Simulation summary

[rev-vdW-DF2] Ca2Pd4InSb3 in P-4m2, no. 115, neutral antimony vacancy (VSb) (4-fold site), 30-atom cell: density of states within about 0.4 eV of the Fermi level = 0.526 states/eV per atom
[r²SCAN+SOC] La2Rh4ZnGe3 in C222: density of states within about 0.4 eV of the Fermi level = 0.578 states/eV per atom
[AM05] FeCo2Pt in P4/mmm: density of states within about 0.4 eV of the Fermi level = 1.072 states/eV per atom, spin polarisation near the Fermi level = -41.10 %, largest spin moment on one atom = 2.724 μB
[DFT (LDA)] Pd2AuZn3 in P4/mmm, no. 123: density of states within about 0.4 eV of the Fermi level = 0.304 states/eV per atom
[vdW-DF3-opt1] SrPd2Au4 in I4/mmm, no. 139: density of states within about 0.4 eV of the Fermi level = 0.377 states/eV per atom
[DFT-PBEsol] Ba3LaAu4 in P4/mmm, no. 123, neutral lanthanum on the barium site (LaBa) (8-fold site), 32-atom cell: density of states within about 0.4 eV of the Fermi level = 0.741 states/eV per atom
[r²SCAN+SOC] Sr8PtBi5 in I-4, no. 82, neutral strontium vacancy (VSr) (9-fold site), 28-atom cell: density of states within about 0.4 eV of the Fermi level = 0.283 states/eV per atom
[MS-B86bl] ZrMo2VS8 in Pmm2: density of states within about 0.4 eV of the Fermi level = 0.498 states/eV per atom
[hybrid DFT (HSE06)] Ta2RuFe3 in P6_3/mmc, no. 194: density of states within about 0.4 eV of the Fermi level = 0.563 states/eV per atom, spin polarisation near the Fermi level = 22.85 %, largest spin moment on one atom = 3.152 μB
[hybrid DFT (HSE06)] Zr2Co6B in Fm-3m, no. 225, neutral zirconium vacancy (VZr), 36-atom cell: density of states within about 0.4 eV of the Fermi level = 0.247 states/eV per atom, spin polarisation near the Fermi level = -33.64 %, net spin moment of the cell = 25.47 μB, largest spin moment on one atom = 1.608 μB
[MS-B86bl] Pt3Ge in I4/mcm: density of states within about 0.4 eV of the Fermi level = 0.388 states/eV per atom
[DFT-PBEsol] UNiAs2 in P4/nmm, no. 129: density of states within about 0.4 eV of the Fermi level = 1.513 states/eV per atom, largest spin moment on one atom = 1.459 μB
[HSEsol] Sc2Rh4Pt2B in I4/mmm, no. 139, neutral platinum vacancy (VPt), 36-atom cell: density of states within about 0.4 eV of the Fermi level = 0.520 states/eV per atom
[HSEsol] Ti2GeN in P63/mmc: density of states within about 0.4 eV of the Fermi level = 0.378 states/eV per atom
[DFT (r2SCAN)] TiMoPd6 in Pmm2, neutral Mo-on-Ti antisite, 32-atom cell: density of states within about 0.4 eV of the Fermi level = 0.669 states/eV per atom
[DFT-PBEsol] Ag3Cu2 in P4mm, no. 99: density of states within about 0.4 eV of the Fermi level = 0.282 states/eV per atom
[r²SCAN+SOC] ordered Ta0.5Nb1.5C in Pmn2_1, no. 31, neutral niobium on the tantalum site (NbTa), 24-atom cell: density of states within about 0.4 eV of the Fermi level = 0.327 states/eV per atom
[HISS] TaPtCu4 in F-43m, no. 216, nickel-for-copper substitution (NiCu), 25% Ni (remark: doubtful: the average over energy may be far from the value at the Fermi level itself, and can even change the other way): density of states within about 0.4 eV of the Fermi level = 0.234 states/eV per atom
[hybrid DFT (HSE06)] FeIr4Al3 in P4/mmm, no. 123, neutral iridium vacancy (VIr), 32-atom cell: density of states within about 0.4 eV of the Fermi level = 0.126 states/eV per atom, spin polarisation near the Fermi level = 55.67 %, net spin moment of the cell = 17.26 μB, largest spin moment on one atom = 3.679 μB
[DFT (r2SCAN)] ordered Ge0.375Sn0.625 in Fmm2, no. 42: density of states within about 0.4 eV of the Fermi level = 0.069 states/eV per atom
[DFT-PBEsol] Ba2CaCu2ZnO6 in P4/mmm: density of states within about 0.4 eV of the Fermi level = 0.125 states/eV per atom
[DFT (r2SCAN)] TaRh2Ga in P4/mmm, no. 123, neutral rhodium on the tantalum site (RhTa), 32-atom cell: density of states within about 0.4 eV of the Fermi level = 0.463 states/eV per atom
[hybrid DFT (HSE06)] MgSc2Ni in P4/mmm, no. 123, silver-for-magnesium substitution (AgMg), 1 in 8: density of states within about 0.4 eV of the Fermi level = 0.546 states/eV per atom
[r²SCAN+SOC] NbRu2Ni in P4/mmm, no. 123, titanium-for-niobium substitution (TiNb), 1 in 8: density of states within about 0.4 eV of the Fermi level = 0.798 states/eV per atom
[hybrid DFT (HSE06)] ScZrRuGa in P4mm, no. 99, neutral zirconium on the gallium site (ZrGa), 32-atom cell: density of states within about 0.4 eV of the Fermi level = 0.395 states/eV per atom
[DFT-PBEsol] Ge5Si3C6 in Cm, Bi substituting for Ge (site 4 of 5), 1 in 15: density of states within about 0.4 eV of the Fermi level = 0.152 states/eV per atom
[hybrid DFT (HSE06)] Ca4MgAg3 in P4/mmm, no. 123, neutral oxygen interstitial (O_i), 32-atom cell: density of states within about 0.4 eV of the Fermi level = 0.585 states/eV per atom
[HSEsol] TaWSSe3 in P-3m1, no. 164, neutral copper interstitial (Cu_i), 36-atom cell: density of states within about 0.4 eV of the Fermi level = 0.303 states/eV per atom
[optB88-vdW] PdCuAl2 in P4/mmm: density of states within about 0.4 eV of the Fermi level = 0.206 states/eV per atom
[DFT-PBEsol] Mg14GaSn in Amm2, neutral Mg interstitial, 32-atom cell: density of states within about 0.4 eV of the Fermi level = 0.396 states/eV per atom
[vdW-DF3-opt1] MgPt6Ga in P4/mmm, Zn substituting for Pt (next to 4 Mg and 8 Pt), 1 in 24: density of states within about 0.4 eV of the Fermi level = 0.638 states/eV per atom
[hybrid DFT (HSE06)] LaRhPdSi2 in I-4m2, no. 119, neutral palladium vacancy (VPd), 25-atom cell: density of states within about 0.4 eV of the Fermi level = 0.551 states/eV per atom